DFT results

At the r²SCAN level, Hf2Ga (I4/mcm) shows an E_form of -0.47 eV per atom. According to OFR2, TiRu3RhAl3 (Amm2) has an E_form of -0.83 eV per atom. At the optB88-vdW level, YTlSe2 (P63/mmc) (remark: doubtful: it includes the strain energy of another functional's geometry) shows an E_form of -1.55 eV per atom. According to HSE06, Na2CdSbH (P4/mmm) (remark: doubtful: it includes the strain energy of another functional's geometry) has an E_form of -0.22 eV per atom. At the AM05 level, ordered NiSn1.25Ge0.75 (P-43m) shows an E_form of -0.21 eV per atom. According to MS-PBEl, PdAu2InSb (P3m1) has an E_form of -0.19 eV per atom. At the PET-OMat-S (machine-learned potential) level, Ta3CrMo2 (P4/mmm) shows an E_form of -0.11 eV per atom. According to HSE06, SnZnSeTe (Pm) has an E_form of -0.40 eV per atom. At the LDA level, Ta2MoVS8 (Pmm2) (remark: doubtful: it includes the strain energy of another functional's geometry) shows an E_form of -1.12 eV per atom. According to r²SCAN+D4, BaTl2As2 (R-3m) (remark: doubtful: it includes the strain energy of another functional's geometry) has an E_form of -0.54 eV per atom. At the LDA level, AgGaP2Se6 (C2) shows an E_form of -0.19 eV per atom. According to PET-OMat-S (machine-learned potential), CdZr2N (R3m) has an E_form of -0.99 eV per atom. According to PBEsol+SOC, ordered Hf0.5Ti0.5Au (P4mm) (remark: doubtful: it includes the strain energy of another functional's geometry) has an E_form of -0.53 eV per atom. At the r²SCAN+D3(BJ) level, K2Sr2AsP (P-4m2) shows an E_form of -0.90 eV per atom. According to HSE06, Tl2Cu6SeS3 (Cm) has an E_form of -0.33 eV per atom. At the r²SCAN level, Hf2N2Se (P63/mmc) shows an E_form of -1.97 eV per atom. At the r²SCAN level, V2Ru3 (I4/mmm) shows an E_form of -0.24 eV per atom. At the GGA-PBEsol level, HfAg5 (P4/mmm) shows an E_form of 0.01 eV per atom. At the r²SCAN level, ordered NbGe0.75Sn0.25 (Pm) shows an E_form of 0.03 eV per atom. According to HSE06, BaAg2SnS2Te2 (C2) has an E_form of -0.76 eV per atom. According to LDA, Na2NiBr5 (I4mm) (remark: doubtful: it includes the strain energy of another functional's geometry) has an E_form of -1.10 eV per atom. At the HSE06 level, Cd3Ag3Al2 (P-62m) (remark: doubtful: it includes the strain energy of another functional's geometry) shows an E_form of 0.07 eV per atom. At the PET-OMat-S+D3(BJ) (machine-learned potential) level, Mg2Bi3As (C2) (remark: doubtful: it relaxed to a cell whose proportions differ from the given one's by over 8%) shows an E_form of -0.06 eV per atom. According to GGA-PBEsol, N2H8AtCl (F-43m) has an E_form of -0.57 eV per atom.